DFT results

* nitrogen at the coincidence-lattice interface between Cu(111) and the Al-terminated (0001) face of wurtzite-structure AlN, area per solute 0.72 nm², supercell with 13:9 surface cells, rotation angle 13.9°, in-plane strains in AlN of -2.2% and -2.2%: DFT (r2SCAN) (remark: not checked against measurements; an idealized interface, with no sites tried inside the AlN) segregation energy at the most stable site, relative to an interstitial site in bulk Cu (negative = favorable segregation) -1.82 eV